DFT results

Q: What does PET-OMAD-S (machine-learned potential) give for Ta3CN2 [Imm2, #44]?
A: The cell volume per atom is 11 Å³ per atom.